Calculated properties

ordered Cs$_{0.5}$Rb$_{0.5}$GeBr$_{3}$ (P4/mmm), cell parameters taken from CsRbSn$_{2}$Br$_{6}$ / PBE+D3(BJ) / computed band gap E$_{g}$: 1.03 eV
scandium indium gallium oxide (ScInGa$_{2}$O$_{6}$) (Cm), (001) plane strained biaxially by +2% / DFT-r2SCAN / computed band gap E$_{g}$: 2.21 eV
BeGeBi$_{2}$ (P3m1) / SCAN / computed band gap E$_{g}$: 0.00 eV
intermetallic Mo$_{2}$Ag$_{2}$Cu (I4mm) / DFT-r2SCAN / computed band gap E$_{g}$: 0.00 eV